Calculated properties

orthorhombic molybdenum trioxide; r2SCAN+rVV10; average QTAIM charge of Mo 2.81 e; average QTAIM charge of O -0.94 e
C14H36Cd2Cl8N6 (P-1); r2SCAN+rVV10; nearest-neighbour N–H distance 1.03 Å; nearest-neighbour H–C distance 1.09 Å; nearest-neighbour N–C distance 1.46 Å; nearest-neighbour H–Cl distance 2.20 Å; nearest-neighbour Cd–Cl distance 2.44 Å
RuTa2O7F (Cmmm); HSE06; calculated min. direct gap 1.91 eV
Zr2Co5B4 (Fmmm); r²SCAN; absolute value of eQV_zz/h at the boron nucleus 0.913 MHz; highest-frequency B NQR line 0.490 MHz
InIr₆La₁₂ (Im3̄, #204); r²SCAN; N(E_F) 0.77 per eV per atom
Ac₂BaRb₃O₆ (C2/m, #12); r²SCAN; net spin moment 0.08 μ_B/atom
W6Mo (R-3); r²SCAN; average QTAIM charge of W -0.03 e; average QTAIM charge of Mo 0.16 e
Mg₂PSe (R3m, #160); r²SCAN; elastic tensor component C11 133 GPa; elastic tensor component C12 50.3 GPa; elastic tensor component C13 24.5 GPa; elastic tensor component C33 143 GPa; elastic tensor component C44 28.6 GPa; elastic tensor component C14 1.2 GPa
Bi₂Tl₃Cl₆F₃ (P321, #150); r2SCAN+rVV10; mean atoms-in-molecules (AIM) basin volume for Tl 31.7 Å³; mean atoms-in-molecules (AIM) basin volume for Bi 19.7 Å³; mean atoms-in-molecules (AIM) basin volume for Cl 29.9 Å³; mean atoms-in-molecules (AIM) basin volume for F 17.1 Å³
ordered Ba₀.₅Sr₀.₅Ga₂O₄ (Imm2, #44); GW (G0W0@r2SCAN); calculated E_gap 5.86 eV
Zr5Pb3S (P63/mcm); r²SCAN; nearest-neighbour Zr–S distance 2.63 Å; nearest-neighbour Zr–Pb distance 3.02 Å; d_NN(Zr–Zr) 3.03 Å
K2Hf3OF12 (R-3m); r²SCAN; shear modulus μ 39.4 GPa; Young's modulus E 98.4 GPa; Poisson's ratio 0.25; density 5.87 g/cc; inverse volume compressibility 57.0 GPa; universal anisotropy index (5G_V/G_R + K_V/K_R − 6) 1.2